Simulation summary

Formula; Space group; Case; Theory; Remark; Result
LaIrPdP2; No. 129; -; r²SCAN; -; "zz component of the Ir electric-field-gradient tensor in its principal axis system -7.35 ×10²¹ V/m²; EFG asymmetry (Ir) 0.00"
double perovskite Sm2MgIrO6; -; -; r²SCAN; -; "zz component of the Ir electric-field-gradient tensor in its principal axis system -29.5 ×10²¹ V/m²; EFG asymmetry (Ir) 0.23"
YZr3; No. 187; -; r²SCAN; -; cell volume per atom 25.4 Å³/atom
C18H5F5; No. 2; -; r2SCAN+rVV10 shifted to the HSE06 gap; -; Abbe value 3.5
ScRuIrSi2; No. 119; 193Ir Mössbauer resonance; r²SCAN; -; "Ir quadrupole splitting 2.20 mm/s; zz component of the Ir electric-field-gradient tensor in its principal axis system 14.3 ×10²¹ V/m²; EFG asymmetry (Ir) 0.00"
ZnInGaTe3S; No. 1; -; r2SCAN+rVV10 and r2SCAN; -; hole effective mass including the polaron correction 0.49 m₀
Zr2Co2Ir; No. 71; -; r²SCAN; -; EFG asymmetry (Co) 0.41
Mg6PdO8; Fm-3m; holes; HSE06 + SOC; The holes are so heavy that they may hop rather than move in bands, which the calculation assumes; "thermoelectric power at 300 K and a carrier density of 1e+18 cm⁻³ 809 μV K⁻¹; thermoelectric power at 300 K and a carrier density of 1e+19 cm⁻³ 610 μV K⁻¹; thermoelectric power at 300 K and a carrier density of 1e+20 cm⁻³ 412 μV K⁻¹; thermoelectric power at 300 K and a carrier density of 1e+21 cm⁻³ 216 μV K⁻¹"
MgZr2Ga; No. 123; -; r²SCAN; -; number of interstitial electrons per formula unit 0.06
ScZrFe2; No. 225; -; r2SCAN + SOC; -; μ_orb of Fe (spins ∥ a) 0.053 μB
BaZn; P63/mmc; -; r2SCAN+rVV10; -; magnetic moment per atom 0.01 μB per atom
La6AuN; R-3; 197Au Mössbauer spectrum; r²SCAN; -; "Au quadrupole splitting 1.19 mm/s; zz component of the Au electric-field-gradient tensor in its principal axis system 11.2 ×10²¹ V/m²; EFG asymmetry (Au) 0.00"
Hf3VP4; No. 156; -; r2SCAN + SOC; -; "MAE per unit volume 0.0067 MJ/m³; E_MCA 0.0058 meV per magnetic atom"
Ba6SnNb4O18; No. 166; O-site F, Wyckoff position 18h (0.16, 0.84, 0.53), at the chemical potential limit most favourable to the defect; r2SCAN with HSE06 band edges; further charges may be stable; midgap formation energy -0.43 eV
pyrochlore Bi2Ir2O7(110) deposited on perovskite Ti3AlN(110); -; -; r2SCAN+rVV10; the work of separation and contact potential missed their lab checks; contact potential 0.79 eV
Y8Au3Te4Se; R-3m; 197Au Mössbauer spectrum; r2SCAN+rVV10; -; "Au quadrupole splitting 2.14 mm/s; zz component of the Au electric-field-gradient tensor in its principal axis system 18.9 ×10²¹ V/m²; EFG asymmetry (Au) 0.65"